Calculated properties

We ran HSE06 on interstitial O near the SiO2/Si0.5Ge0.5(001) interface, with Si0.5Ge0.5 strained to match Si (0.1 Å from interface 1 inside Si0.5Ge0.5, charge-dependent bonding: 2 Si at 0, 2 Si at -2) (remark: one site in one model; a metastable level; its rebonding leaves an atom further out short of a bond; this method missed its lab check) and found that its Franck–Condon (vertical) charge transition level, -1 → -2, above the Si0.5Ge0.5 valence band edge is 0.72 eV, its reorganization energy in the final charge state, q = -1 → -2 is 0.30 eV and its configuration-coordinate difference ΔQ between the -1 and -2 charge states is 2.9 amu^½ Å.